DFT results

Crystal & Space group & Case & Method & Remark & Result \\
\hline
bixbyite In2O3 & Ia-3 & Ti on In's site next to a vacancy of In, charge -1, spin 1/2, on the In site with 6 O at a mean 2.18 Å and the In site with 6 O at a mean 2.19 Å, about C1 symmetry, nucleus: O with 3 In at 2.11 to 2.12 Å, 3.04 Å from the atom with the most spin & DD-PBE0 on HSE06 geometries & this charge is never the stable one & isotropic hyperfine interaction with the oxygen-17 nucleus -9.27 MHz; anisotropic ¹⁷O hyperfine coupling constant b (A∥ = a + 2b) -6.51 MHz; ¹⁷O quadrupole coupling constant 3.20 MHz; local spin population from Voronoi analysis 0.037 electrons \\
iridium & #225 & Ir-site V at the energy barrier top for 1/6[112̄] shear on (111) & PBEsol on r2SCAN geometries & not checked against measurements & segregation energy at the site closest to the fault plane (negative = bound) 0.097 eV; minimum segregation energy among sites near the fault, negative if attractive -0.149 eV \\
the gas-phase oxidative addition MoCp2 + SiH2Cl2 → MoH(SiHCl2)Cp2 & - & - & ωB97X-D3(BJ) & - & Si–H distance in the product (broken bond) 2.33 Å; Mayer bond order (MBO) of the cleaved Si–H bond in the product 0.08; d(Mo–Si) of the new bond in the product 2.44 Å; Mayer bond order of the product's new molybdenum–silicon bond 0.91; d(Mo–H) of the new bond in the product 1.68 Å; Mayer bond order of the product's new molybdenum–hydrogen bond 0.76 \\
Si substituting for Co at the asymmetric 61.9° grain boundary (1 -5 5)/(-7 -1 1) (Σ17) in fluorite CoSi2 & - & lowest arrangement found, 1.98 antisite atoms per nm² & r2SCAN + Landauer transport & this method missed its lab check on pure metals' clean boundaries; includes any change in the boundary's own structure; a lower structure may exist; may not be converged & excess specific resistance relative to the clean boundary -1.326 fΩ m² \\
cluster of 2 Fe atoms on graphene & - & lowest form found, unreacted with the surface & r2SCAN+rVV10 & this method missed its lab check & E_b = [n E_adatom/slab − E_cluster/slab − (n − 1) E_slab]/n 0.77 eV; adatom detachment energy (one atom, final state an isolated adatom) 1.54 eV; E_form per atom (vs. bulk metal) 3.46 eV; binding energy per atom relative to free atoms (positive = bound) 1.42 eV \\
h-boron nitride & - & substitutional carbon on the nitrogen site (C_N), at the measured lattice, charge 0, spin 1/2, about D3h symmetry & DD-PBE0 on HSE06 geometries & - & total spin-up minus spin-down population of the B atoms 0.15 electrons; total spin-up minus spin-down population of the C atoms 0.62 electrons; total spin-up minus spin-down population of the N atoms 0.23 electrons \\
C2H6 adsorbed on bare β-Ga2O3(010) & - & coverage 0.73 per nm², intact & r2SCAN+rVV10 & the surface is metastable, as it has a lower form & electronic adsorption energy ΔE_ads, exothermic negative -0.63 eV \\
aluminum arsenide & - & substitutional ruthenium on the aluminum site (Ru_Al), charge +1, no free-carrier scattering, 1e20 defects/cm³, 300 K, relaxation-time approximation & PBEsol (partly with r2SCAN force constants) + T-matrix and Boltzmann transport & the same calculation in r2SCAN missed its lab check on dopants that give free carriers; the defect's scattering is probably a little low & frequency below which phonons carry 50% of the heat 1.5 THz; phonon MFP at 50% thermal conductivity accumulation 340 nm \\
bare (0001) face of ruthenium & - & reaction MoO2Cl2 → MoOCl2* + O* at a full inhibitor layer of 3-hexyne (bound by hexyne → C6H9* + ½ H2; 3.2 per nm²), less one molecule per cell,, 1.57 nm² cell & optB88-vdW//r2SCAN+rVV10 & not checked against measurements; from a constrained structure, not a true saddle & saddle-point energy relative to the isolated reactants -0.93 eV; change in transition-state energy on inhibition, inhibited minus uninhibited, most favourable site on each surface 1.54 eV \\
Cu(110) with one Cu atom 2.5 Å below the surface replaced by Cl & - & - & RPBE on rescaled rev-vdW-DF2 geometries & the same calculation in rev-vdW-DF2 missed its lab check on pure metals & substitution energy ΔE_sub (Cl source: HCl gas minus 0.5 H₂, Cu sink: solid Cu) 2.55 eV; E_seg (vs. equivalent site 3.7 Å deep, negative when this site is preferred) -0.06 eV \\
low quartz (silica) & - & substitutional chromium on the silicon site (Cr_Si), charge -2, spin 2, about C2 symmetry, nucleus: O with 2 Si at 1.60 to 1.63 Å, 3.47 Å from the atom with the most spin, mean of 2 alike & DD-PBE0 on HSE06 geometries & - & isotropic hyperfine interaction with the oxygen-17 nucleus -0.04 MHz; anisotropic ¹⁷O hyperfine coupling constant b (A∥ = a + 2b) -0.26 MHz; ¹⁷O quadrupole coupling constant -5.46 MHz; local spin population from Voronoi analysis 0.003 electrons \\
in-layer Li interstitial defect in free-standing ML 2H-MoSe₂ & - & - & HSE06 & the same atoms are lower as another defect; not checked against measurements & binding energy of the free neutral atom to the sheet (positive if bound) -1.09 eV \\